Simulation summary

Task: estimate the r2SCAN meta-GGA result for the (211) surface of MnFe3Al4 (I4/mmm).
Answer: surface energy σ 1.95 J/m2